According to DFT (r2SCAN), VPbO2 (space group R-3m) (+1% uniaxial strain along [1-100]) has a cell volume per atom of 14.4 Å^3/atom.

At the DFT-PBEsol level, TiCoMo (space group Imma) shows a cell volume per atom of 14.1 Å^3/atom.

At the r2SCANh level, ordered Cd0.5Mg0.5O (space group No. 194) shows a cell volume per atom of 15.7 Å^3/atom.

According to PET-MAD-S 1.6 (machine-learned potential), TaRu5Si4 (space group P4/mmm) has a cell volume per atom of 13.0 Å^3/atom.